Relaxed structures from a DFT study of these cases:
- N on Ge's site with added H near the interface of pseudomorphic Si0.5Ge0.5 on Si(001)
- N on Ge's site near the interface of pseudomorphic Si0.5Ge0.5 on Si(001)

They can include metastable forms and reference structures, such as a clean host or a free molecule. Learned potentials proposed many of the starting structures, and made any amorphous part.

A periodic cell (Ge59NSi180, charge -1), relaxed in r2SCAN:
240
Lattice="12.174 0 0 0 12.174 0 0 0 33.1968" pbc="T T T"
Ge 7.9 0.617 0.709
Si 11.582 1.84 0.692
Si 3.039 3.044 0.746
Si 6.668 4.288 0.697
Ge 10.337 5.493 0.69
Ge 1.825 6.692 0.736
Si 5.457 7.983 0.71
Ge 9.105 9.184 0.725
Ge 0.615 10.333 0.715
Si 4.259 11.592 0.742
Ge 0.015 0.046 2.128
Si 3.647 1.232 2.127
Ge 7.242 2.474 2.132
Ge 10.988 3.65 2.121
Si 2.407 4.839 2.13
Ge 6.07 6.134 2.083
Si 1.213 8.524 2.142
Si 4.879 9.786 2.117
Si 8.466 10.989 2.15
Ge 9.776 7.341 2.155
Si 1.853 0.65 3.528
Si 5.433 1.818 3.541
Ge 9.116 3.073 3.544
Si 0.617 4.288 3.54
Ge 4.218 5.502 3.523
Si 11.624 7.913 3.544
Ge 3.037 9.184 3.527
Si 6.66 10.4 3.537
Ge 10.306 11.591 3.525
Ge 7.891 6.768 3.561
Si 6.054 0.032 4.941
Si 0.013 6.096 4.911
Si 3.626 7.339 4.913
Si 7.276 8.614 4.928
Ge 10.984 9.744 4.928
Si 2.453 11.047 4.922
Ge 9.712 1.243 5.014
Ge 1.21 2.459 4.962
Ge 4.849 3.644 4.968
Ge 8.487 4.904 4.99
Ge 1.833 6.695 6.336
Ge 5.447 7.949 6.296
Si 4.228 11.643 6.326
Si 7.835 0.654 6.354
Si 11.559 1.86 6.397
Si 3.018 3.088 6.39
Si 6.671 4.254 6.375
Ge 10.383 5.516 6.372
Ge 9.114 9.162 6.355
Ge 0.637 10.473 6.352
Si 7.251 2.448 7.741
Ge 1.192 8.574 7.739
Ge 4.834 9.813 7.725
Si 12.167 0.089 7.815
Ge 3.601 1.264 7.809
Si 10.976 3.663 7.758
Si 2.444 4.878 7.774
Ge 6.055 6.099 7.751
Si 9.704 7.337 7.759
Ge 8.556 11.062 7.786
Ge 9.099 3.086 9.111
Si 7.893 6.746 9.1
Si 5.468 1.895 9.164
Ge 0.604 4.31 9.193
Si 4.237 5.472 9.165
Ge 11.514 7.967 9.168
Ge 3.015 9.184 9.201
Ge 6.687 10.401 9.169
Si 10.393 11.66 9.224
Si 1.743 0.696 9.254
Ge 8.545 4.984 10.506
Ge 6.104 0.093 10.589
Si 4.847 3.672 10.555
Si 12.099 6.141 10.563
Ge 3.62 7.275 10.602
Ge 7.296 8.521 10.568
Si 10.9 9.803 10.56
Si 2.384 11.037 10.56
Ge 9.764 1.328 10.665
Si 1.177 2.521 10.696
Ge 6.721 4.239 11.927
Si 1.746 6.634 11.945
Si 7.944 0.627 12.017
Si 3.061 3.071 11.968
Ge 10.434 5.242 11.993
Si 5.475 7.874 11.967
Si 9.127 9.162 11.956
Ge 0.566 10.406 11.952
Ge 4.218 11.618 11.961
Ge 11.534 2.026 12.289
Ge 9.692 7.229 13.244
Ge 1.181 8.485 13.337
Ge 4.885 9.722 13.334
Si 8.584 10.97 13.349
Si 0.005 0.018 13.436
Si 3.721 1.289 13.363
Si 7.548 2.491 13.36
Si 2.236 4.788 13.353
Ge 6 6.038 13.402
N 11.158 3.1 13.958
Ge 5.627 1.864 14.745
Si 9.52 3.02 14.664
Si 0.35 3.994 14.659
Si 7.915 6.619 14.73
Ge 1.897 0.601 14.761
Si 4.102 5.392 14.757
Ge 11.485 7.877 14.755
Ge 3.054 9.046 14.771
Ge 6.753 10.357 14.752
Si 10.382 11.515 14.776
Si 8.634 4.796 16.042
Si 4.882 3.653 16.143
Ge 12.131 5.938 16.071
Ge 9.753 1.179 16.163
Ge 1.242 2.429 16.204
Si 3.641 7.207 16.163
Ge 7.33 8.445 16.15
Si 10.946 9.715 16.169
Ge 2.464 10.91 16.194
Si 6.115 12.168 16.168
Si 6.767 4.227 17.435
Si 10.326 5.435 17.542
Si 1.808 6.606 17.491
Si 5.463 7.849 17.521
Si 0.586 10.306 17.545
Si 7.909 0.573 17.554
Si 11.583 1.769 17.582
Si 3.11 3.022 17.555
Si 9.152 9.103 17.553
Si 4.315 11.544 17.55
Si 3.678 1.185 18.91
Si 7.31 2.422 18.875
Si 10.957 3.614 18.905
Si 2.458 4.835 18.901
Si 6.135 6.032 18.857
Si 9.754 7.271 18.903
Si 1.208 8.453 18.863
Si 4.887 9.691 18.887
Si 8.526 10.922 18.91
Si 0.008 12.124 18.93
Si 4.298 5.446 20.239
Si 3.041 9.088 20.229
Si 1.844 0.574 20.267
Si 5.498 1.811 20.262
Si 9.129 3.017 20.262
Si 0.619 4.229 20.256
Si 7.923 6.669 20.256
Si 11.577 7.874 20.264
Si 6.702 10.307 20.265
Si 10.347 11.532 20.279
Si 9.737 1.193 21.629
Si 1.225 2.406 21.622
Si 4.88 3.631 21.625
Si 8.528 4.846 21.624
Si 0.015 6.054 21.626
Si 3.675 7.276 21.603
Si 7.314 8.489 21.629
Si 10.963 9.703 21.628
Si 2.445 10.914 21.614
Si 6.098 12.148 21.617
Si 7.915 0.584 22.991
Si 11.568 1.807 22.985
Si 3.048 3.026 22.983
Si 6.702 4.244 22.99
Si 10.356 5.456 22.986
Si 1.845 6.674 22.976
Si 5.484 7.893 22.986
Si 9.138 9.103 22.992
Si 0.616 10.325 22.984
Si 4.267 11.541 22.977
Si 3.655 1.198 24.341
Si 2.442 4.853 24.348
Si 1.228 8.501 24.344
Si 4.877 9.723 24.347
Si 0.004 12.156 24.347
Si 7.308 2.416 24.35
Si 10.962 3.634 24.352
Si 6.091 6.07 24.353
Si 9.747 7.281 24.355
Si 8.528 10.934 24.353
Si 1.828 0.602 25.708
Si 5.478 1.813 25.708
Si 9.133 3.03 25.714
Si 0.612 4.255 25.712
Si 4.263 5.466 25.714
Si 7.917 6.682 25.716
Si 11.573 7.902 25.713
Si 3.048 9.122 25.708
Si 6.699 10.334 25.713
Si 10.351 11.553 25.714
Si 9.742 1.208 27.08
Si 1.221 2.432 27.074
Si 4.872 3.64 27.076
Si 8.523 4.856 27.08
Si 0.002 6.081 27.081
Si 3.652 7.297 27.072
Si 7.306 8.511 27.077
Si 10.96 9.73 27.078
Si 2.437 10.952 27.07
Si 6.087 12.164 27.073
Si 7.908 0.607 28.439
Si 11.569 1.827 28.439
Si 3.044 3.046 28.44
Si 6.695 4.253 28.443
Si 10.347 5.476 28.443
Si 1.826 6.7 28.443
Si 5.475 7.906 28.434
Si 9.128 9.13 28.442
Si 0.612 10.352 28.435
Si 4.259 11.565 28.436
Si 0.01 0.006 29.803
Si 3.65 1.22 29.802
Si 7.298 2.429 29.811
Si 10.959 3.653 29.807
Si 2.439 4.877 29.804
Si 6.079 6.083 29.802
Si 9.729 7.304 29.805
Si 1.217 8.534 29.803
Si 4.867 9.736 29.791
Si 8.517 10.962 29.805
Si 1.833 0.616 31.177
Si 5.463 1.837 31.176
Si 9.127 3.047 31.166
Si 0.617 4.266 31.165
Si 4.257 5.49 31.179
Si 7.895 6.704 31.169
Si 11.556 7.928 31.156
Si 3.046 9.143 31.166
Si 6.681 10.357 31.16
Si 10.351 11.583 31.156
Si 6.052 0.001 32.526
Si 9.761 1.233 32.53
Si 1.233 2.447 32.543
Si 8.483 4.866 32.52
Si 0.001 6.103 32.501
Si 3.664 7.33 32.536
Si 7.273 8.534 32.527
Si 10.946 9.759 32.511
Si 2.466 10.97 32.539
Si 4.846 3.662 32.551

A periodic cell (Ge59NSi180, charge -1), relaxed in r2SCAN:
240
Lattice="12.174 0 0 0 12.174 0 0 0 33.1968" pbc="T T T"
Ge 7.916 0.575 0.712
Si 11.595 1.797 0.697
Si 6.677 4.246 0.688
Ge 10.35 5.449 0.683
Ge 1.84 6.65 0.733
Si 5.472 7.945 0.704
Ge 9.127 9.14 0.715
Ge 0.638 10.289 0.724
Si 4.275 11.552 0.747
Si 3.049 3.001 0.754
Si 3.656 1.182 2.139
Ge 7.256 2.433 2.127
Ge 11.002 3.607 2.12
Si 2.422 4.797 2.133
Ge 6.079 6.086 2.07
Ge 9.792 7.293 2.145
Si 1.242 8.471 2.148
Si 4.904 9.739 2.116
Si 8.495 10.935 2.143
Ge 0.031 12.171 2.136
Si 1.869 0.576 3.547
Si 5.454 1.767 3.539
Ge 9.133 3.014 3.542
Si 0.635 4.23 3.54
Ge 4.239 5.451 3.524
Ge 7.907 6.696 3.542
Si 11.644 7.847 3.535
Ge 3.078 9.112 3.536
Si 6.701 10.328 3.526
Ge 10.328 11.525 3.534
Si 0.033 6.035 4.91
Si 3.672 7.274 4.944
Si 7.297 8.522 4.917
Ge 11 9.659 4.928
Si 2.472 10.954 4.936
Si 6.101 12.139 4.907
Ge 9.732 1.184 5.012
Ge 1.232 2.398 4.964
Ge 4.873 3.596 4.967
Ge 8.51 4.845 4.986
Si 7.858 0.585 6.349
Ge 1.855 6.625 6.337
Ge 5.51 7.859 6.341
Ge 9.13 9.039 6.344
Si 4.293 11.553 6.279
Si 11.585 1.782 6.395
Si 3.049 3.024 6.384
Si 6.702 4.19 6.378
Ge 10.41 5.436 6.373
Ge 0.649 10.347 6.369
Ge 3.686 1.169 7.734
Si 7.278 2.388 7.742
Ge 4.867 9.746 7.725
Ge 8.559 10.944 7.726
Si 11.004 3.589 7.759
Si 2.47 4.818 7.769
Ge 6.136 6.003 7.819
Si 9.736 7.231 7.792
Ge 1.19 8.447 7.805
Si 0.023 12.161 7.783
Si 1.853 0.571 9.13
Ge 9.15 2.946 9.114
Si 10.396 11.488 9.128
Si 5.49 1.837 9.156
Ge 0.658 4.168 9.19
Si 4.258 5.413 9.167
Si 7.996 6.622 9.215
Ge 3.044 9.12 9.199
Ge 6.717 10.341 9.172
Ge 11.51 7.785 9.279
Si 2.417 10.977 10.537
Ge 6.146 0.055 10.595
Ge 9.844 1.119 10.553
Si 1.257 2.304 10.554
Si 4.82 3.611 10.551
Ge 8.604 4.771 10.639
Ge 3.663 7.232 10.593
Ge 7.33 8.463 10.587
Si 10.931 9.709 10.562
Si 0.015 5.924 10.689
Si 3.008 3.029 11.938
Ge 0.581 10.398 11.935
Ge 4.23 11.614 11.948
Si 8.006 0.629 11.987
Ge 11.563 2.051 11.991
Ge 6.654 4.202 11.958
Si 1.816 6.627 11.98
Si 5.487 7.87 11.976
Si 9.142 9.152 11.973
Ge 10.438 5.253 12.264
Si 12.157 0.102 13.271
Si 3.71 1.295 13.347
Ge 1.189 8.496 13.328
Ge 4.886 9.732 13.332
Si 7.533 2.493 13.361
Si 2.224 4.78 13.354
Ge 5.983 6.048 13.419
Ge 9.672 7.296 13.393
Si 8.591 10.986 13.352
N 10.765 4.205 13.946
Ge 1.826 0.662 14.686
Ge 5.6 1.895 14.737
Si 9.385 3.343 14.675
Si 0.224 4.311 14.651
Ge 6.739 10.412 14.748
Si 10.407 11.632 14.707
Si 4.074 5.422 14.766
Si 7.843 6.687 14.8
Ge 11.511 7.988 14.813
Ge 3.041 9.097 14.772
Ge 9.775 1.352 16.04
Ge 1.105 2.534 16.07
Si 4.845 3.69 16.143
Si 6.098 0.049 16.162
Si 8.497 4.913 16.172
Ge 12.154 6.107 16.192
Si 3.624 7.261 16.169
Ge 7.292 8.536 16.181
Si 10.94 9.857 16.16
Ge 2.428 10.997 16.159
Si 7.926 0.689 17.475
Si 3.002 3.094 17.474
Si 6.662 4.302 17.515
Si 5.429 7.918 17.54
Si 9.149 9.19 17.54
Si 0.58 10.39 17.549
Si 4.28 11.611 17.53
Si 11.548 1.853 17.558
Si 10.294 5.521 17.567
Si 1.826 6.723 17.567
Si 12.159 0.034 18.915
Si 3.617 1.266 18.861
Si 7.284 2.475 18.874
Si 10.929 3.684 18.905
Si 2.431 4.887 18.901
Si 6.074 6.115 18.904
Si 9.732 7.359 18.915
Si 1.2 8.559 18.902
Si 4.85 9.768 18.886
Si 8.52 11.028 18.867
Si 5.452 1.862 20.232
Si 6.691 10.385 20.231
Si 1.819 0.639 20.258
Si 9.105 3.071 20.259
Si 0.595 4.283 20.257
Si 4.253 5.497 20.267
Si 7.9 6.736 20.262
Si 11.56 7.941 20.275
Si 3.029 9.167 20.26
Si 10.331 11.597 20.265
Si 6.065 0.029 21.599
Si 9.719 1.246 21.626
Si 1.206 2.459 21.623
Si 4.864 3.673 21.625
Si 8.51 4.901 21.621
Si 12.17 6.107 21.627
Si 3.641 7.332 21.617
Si 7.294 8.563 21.616
Si 10.943 9.768 21.628
Si 2.424 10.987 21.626
Si 7.892 0.626 22.977
Si 11.553 1.845 22.985
Si 3.036 3.062 22.985
Si 6.69 4.28 22.986
Si 10.341 5.495 22.985
Si 1.822 6.716 22.987
Si 5.47 7.939 22.979
Si 9.12 9.15 22.988
Si 0.598 10.372 22.988
Si 4.254 11.586 22.982
Si 3.646 1.235 24.347
Si 7.297 2.45 24.348
Si 2.431 4.886 24.349
Si 6.081 6.108 24.345
Si 9.732 7.319 24.349
Si 1.208 8.541 24.348
Si 4.861 9.757 24.346
Si 8.508 10.975 24.347
Si 12.162 0.02 24.352
Si 10.95 3.669 24.351
Si 1.821 0.622 25.71
Si 5.474 1.835 25.71
Si 9.127 3.048 25.713
Si 0.605 4.274 25.712
Si 4.259 5.488 25.71
Si 7.91 6.702 25.713
Si 11.559 7.925 25.713
Si 3.037 9.142 25.708
Si 6.688 10.354 25.712
Si 10.337 11.576 25.712
Si 6.082 0.005 27.073
Si 9.736 1.224 27.081
Si 1.216 2.447 27.075
Si 4.869 3.658 27.075
Si 8.518 4.871 27.077
Si 12.17 6.097 27.078
Si 3.646 7.311 27.07
Si 7.3 8.525 27.075
Si 10.949 9.748 27.078
Si 2.431 10.967 27.07
Si 7.908 0.606 28.44
Si 11.569 1.827 28.44
Si 3.046 3.046 28.439
Si 6.696 4.254 28.443
Si 10.347 5.475 28.441
Si 1.826 6.7 28.44
Si 5.474 7.905 28.433
Si 9.125 9.131 28.442
Si 0.61 10.353 28.434
Si 4.258 11.565 28.435
Si 0.013 0.001 29.804
Si 3.651 1.214 29.801
Si 7.299 2.423 29.81
Si 10.961 3.647 29.806
Si 2.44 4.871 29.803
Si 6.08 6.077 29.801
Si 9.732 7.299 29.802
Si 1.22 8.529 29.799
Si 4.869 9.732 29.79
Si 8.52 10.957 29.807
Si 1.841 0.595 31.18
Si 5.469 1.815 31.175
Si 9.134 3.024 31.165
Si 0.624 4.243 31.165
Si 4.263 5.467 31.179
Si 7.902 6.684 31.165
Si 11.566 7.907 31.152
Si 3.053 9.123 31.164
Si 6.687 10.338 31.16
Si 10.361 11.561 31.159
Si 9.771 1.207 32.532
Si 1.24 2.421 32.547
Si 8.489 4.841 32.515
Si 0.011 6.077 32.498
Si 3.673 7.306 32.532
Si 7.284 8.51 32.522
Si 10.966 9.732 32.51
Si 2.478 10.945 32.542
Si 6.061 12.15 32.528
Si 4.848 3.631 32.55

A periodic cell (Ge59NSi180, charge -1), relaxed in r2SCAN:
240
Lattice="12.174 0 0 0 12.174 0 0 0 33.1968" pbc="T T T"
Ge 7.918 0.598 0.711
Si 11.598 1.82 0.697
Si 6.684 4.275 0.695
Ge 10.351 5.476 0.69
Ge 1.84 6.676 0.738
Si 5.473 7.97 0.709
Ge 9.125 9.165 0.721
Ge 0.638 10.312 0.724
Si 4.277 11.577 0.746
Si 3.053 3.028 0.752
Ge 0.039 0.024 2.135
Si 3.67 1.215 2.133
Ge 7.27 2.461 2.126
Ge 11.012 3.634 2.121
Si 2.431 4.825 2.135
Ge 6.096 6.123 2.08
Si 4.909 9.77 2.119
Si 8.497 10.966 2.148
Ge 9.801 7.325 2.154
Si 1.248 8.503 2.154
Si 1.881 0.62 3.536
Si 5.468 1.8 3.536
Ge 9.145 3.051 3.543
Si 0.644 4.265 3.542
Ge 4.251 5.487 3.522
Si 11.652 7.889 3.544
Ge 3.082 9.155 3.541
Si 6.701 10.368 3.535
Ge 10.335 11.56 3.533
Ge 7.92 6.748 3.562
Si 6.107 0.007 4.92
Si 0.051 6.075 4.911
Si 3.693 7.316 4.936
Si 7.317 8.585 4.942
Ge 11.012 9.708 4.94
Si 2.487 11.014 4.933
Ge 9.749 1.221 5.012
Ge 1.248 2.435 4.964
Ge 4.896 3.631 4.958
Ge 8.525 4.885 4.988
Si 7.877 0.624 6.349
Ge 1.879 6.678 6.327
Ge 5.522 7.904 6.346
Si 4.296 11.606 6.298
Si 11.6 1.828 6.397
Si 3.073 3.063 6.373
Si 6.717 4.23 6.377
Ge 10.423 5.493 6.372
Ge 9.15 9.12 6.383
Ge 0.664 10.433 6.364
Si 7.294 2.422 7.731
Si 11.026 3.641 7.748
Si 2.52 4.867 7.744
Ge 4.89 9.797 7.73
Si 0.028 0.056 7.817
Ge 3.694 1.229 7.759
Ge 6.159 6.046 7.816
Si 9.753 7.289 7.796
Ge 1.237 8.536 7.757
Ge 8.594 11.037 7.789
Ge 9.156 3.021 9.092
Ge 0.689 4.269 9.143
Si 1.85 0.644 9.169
Si 5.524 1.867 9.162
Si 4.292 5.451 9.173
Si 8.014 6.656 9.219
Ge 11.559 7.928 9.203
Ge 3.063 9.18 9.197
Ge 6.738 10.377 9.188
Si 10.421 11.621 9.235
Ge 6.151 0.077 10.609
Si 1.325 2.461 10.562
Si 4.904 3.648 10.551
Ge 8.636 4.809 10.638
Si 0.101 6.095 10.556
Ge 3.706 7.291 10.58
Ge 7.355 8.49 10.588
Si 10.933 9.771 10.582
Si 2.418 11.03 10.553
Ge 9.794 1.292 10.669
Si 3.103 3.086 11.948
Ge 6.728 4.171 12.003
Si 1.862 6.698 11.955
Si 5.525 7.883 11.98
Si 9.177 9.093 11.989
Ge 0.565 10.488 11.954
Ge 4.234 11.625 11.963
Si 7.966 0.629 12.065
Ge 11.676 2.118 12.071
Ge 10.62 5.277 12.055
N 11.615 3.858 12.925
Si 2.428 4.878 13.336
Ge 1.195 8.552 13.327
Ge 4.893 9.731 13.339
Si 12.113 0.134 13.417
Si 3.644 1.281 13.356
Ge 6.074 6.058 13.407
Ge 9.747 7.19 13.389
Si 8.587 10.932 13.362
Si 7.409 2.421 13.49
Si 0.425 4.206 14.363
Ge 1.825 0.626 14.746
Si 9.253 3.128 14.734
Ge 5.483 1.832 14.772
Si 4.207 5.447 14.776
Si 7.913 6.608 14.812
Ge 11.537 7.96 14.806
Ge 3.054 9.083 14.779
Ge 6.737 10.372 14.77
Si 10.332 11.601 14.779
Ge 1.07 2.53 16.036
Ge 12.095 5.944 16.025
Ge 9.631 1.26 16.147
Si 4.822 3.661 16.165
Si 8.45 4.772 16.163
Si 3.623 7.236 16.17
Ge 7.299 8.467 16.172
Si 10.915 9.8 16.174
Ge 2.417 10.946 16.19
Si 6.058 12.171 16.19
Si 11.5 1.819 17.522
Si 2.961 3.072 17.469
Si 6.632 4.264 17.545
Si 10.264 5.437 17.504
Si 1.764 6.62 17.472
Si 5.423 7.88 17.548
Si 7.85 0.586 17.571
Si 9.125 9.136 17.557
Si 0.552 10.345 17.554
Si 4.257 11.561 17.561
Si 12.134 0.01 18.896
Si 3.59 1.239 18.859
Si 7.248 2.433 18.902
Si 10.908 3.642 18.89
Si 2.396 4.857 18.892
Si 6.039 6.074 18.922
Si 9.721 7.28 18.881
Si 1.164 8.47 18.851
Si 4.836 9.717 18.905
Si 8.475 10.942 18.923
Si 5.417 1.832 20.249
Si 2.99 9.1 20.234
Si 1.791 0.606 20.251
Si 9.087 3.036 20.259
Si 0.565 4.249 20.251
Si 4.213 5.471 20.272
Si 7.885 6.689 20.254
Si 11.535 7.889 20.254
Si 6.657 10.321 20.279
Si 10.311 11.564 20.263
Si 9.702 1.214 21.626
Si 1.184 2.429 21.619
Si 4.831 3.648 21.631
Si 8.492 4.865 21.622
Si 12.147 6.073 21.625
Si 3.609 7.298 21.628
Si 7.275 8.501 21.634
Si 10.929 9.728 21.611
Si 2.397 10.94 21.601
Si 6.039 12.17 21.61
Si 7.872 0.602 22.978
Si 11.534 1.821 22.985
Si 3.008 3.037 22.989
Si 6.666 4.255 22.985
Si 10.319 5.471 22.987
Si 1.792 6.689 22.994
Si 5.445 7.898 22.988
Si 9.107 9.121 22.984
Si 0.578 10.341 22.978
Si 4.223 11.549 22.975
Si 3.624 1.206 24.342
Si 7.28 2.429 24.348
Si 4.845 9.731 24.344
Si 8.495 10.952 24.343
Si 12.149 12.169 24.346
Si 10.934 3.648 24.352
Si 2.41 4.864 24.355
Si 6.061 6.077 24.354
Si 9.719 7.299 24.352
Si 1.19 8.52 24.35
Si 1.803 0.605 25.71
Si 5.454 1.817 25.706
Si 9.11 3.036 25.713
Si 0.586 4.26 25.717
Si 4.239 5.468 25.717
Si 7.893 6.689 25.713
Si 11.543 7.912 25.718
Si 3.022 9.126 25.709
Si 6.674 10.339 25.708
Si 10.323 11.562 25.71
Si 9.726 1.214 27.08
Si 1.204 2.435 27.077
Si 4.856 3.642 27.077
Si 8.508 4.863 27.078
Si 12.159 6.088 27.083
Si 3.635 7.3 27.073
Si 7.289 8.517 27.075
Si 10.938 9.741 27.08
Si 2.421 10.956 27.071
Si 6.073 12.168 27.071
Si 7.898 0.605 28.439
Si 11.558 1.824 28.442
Si 3.033 3.042 28.442
Si 6.684 4.251 28.442
Si 10.335 5.474 28.444
Si 1.816 6.697 28.444
Si 5.464 7.904 28.434
Si 9.114 9.13 28.443
Si 0.6 10.351 28.436
Si 4.249 11.563 28.436
Si 0.009 0.003 29.805
Si 3.648 1.217 29.804
Si 7.296 2.427 29.811
Si 10.957 3.65 29.808
Si 2.436 4.873 29.806
Si 6.076 6.081 29.801
Si 9.726 7.303 29.804
Si 1.214 8.532 29.803
Si 4.864 9.734 29.792
Si 8.515 10.96 29.808
Si 1.837 0.606 31.181
Si 5.466 1.829 31.177
Si 9.13 3.036 31.167
Si 0.619 4.255 31.168
Si 4.259 5.48 31.18
Si 7.897 6.696 31.167
Si 11.56 7.918 31.156
Si 3.048 9.134 31.167
Si 6.683 10.349 31.161
Si 10.356 11.571 31.159
Si 9.774 1.222 32.532
Si 1.243 2.437 32.547
Si 8.493 4.858 32.517
Si 0.012 6.094 32.502
Si 3.674 7.321 32.536
Si 7.284 8.526 32.525
Si 10.964 9.747 32.514
Si 2.479 10.96 32.543
Si 6.064 12.167 32.528
Si 4.855 3.653 32.553
